DFT-r2SCAN run on BeCd2O3 (Imm2), -1.6% biaxial strain in the (001) plane (remark: without LO-TO splitting) finished: ω_max(Γ) = 768 cm^-1
DFT-PBEsol run on La2PtAu (R-3m) (remark: without LO-TO splitting) finished: ω_max(Γ) = 138 cm^-1